Computed values

At the r2SCAN+rVV10 level, an unsupported 7-cation-layer (110) slab cleaved from ferroelectric o-ZrO₂ (Pca21) (polar axis c, bare) (remark: not checked against measurements) shows a mean bond length of O bound to 2 cations (at the face with the higher vacuum level) of 2.03 Å, a mean Bader charge of O bound to 2 cations (at the face with the higher vacuum level) of -1.28 e, a mean bond length of O bound to 3 cations (at the face with the higher vacuum level) of 2.15 Å and a mean Bader charge of O bound to 3 cations (at the face with the higher vacuum level) of -1.33 e.

According to r2SCAN+rVV10, an unsupported 5-cation-layer (111) slab cleaved from ferroelectric o-HfO₂ (Pca21) (polar axis c, 1×2 cell, with 1 × (O²⁻ added on the positive face and O²⁻ taken off on the negative face) per 90 Å² cell) (remark: not checked against measurements) has a mean bond length of O bound to 2 cations (at the polarization's negative face) of 2.00 Å, a mean Bader charge of O bound to 2 cations (at the polarization's negative face) of -1.28 e, a mean bond length of O bound to 3 cations (at the polarization's negative face) of 2.15 Å, a mean Bader charge of O bound to 3 cations (at the polarization's negative face) of -1.33 e, a mean bond length of O bound to 4 cations (at the polarization's negative face) of 2.17 Å and a mean Bader charge of O bound to 4 cations (at the polarization's negative face) of -1.34 e.